{"compound": "gaseous MnCp(C2H4)(CO)2", "system": "name: dicarbonyl(cyclopentadienyl)(ethylene)manganese", "method": "ωB97M-V//ωB97X-D3(BJ)", "Mn 3d AO contribution to the ionized MO (vertical ionization) [%]": 82, "C 2p AO contribution to the ionized MO (vertical ionization) [%]": 8, "O 2p AO contribution to the ionized MO (vertical ionization) [%]": 6, "root-mean-square radius of the orbital emptied on vertical ionisation [angstrom]": 1.3}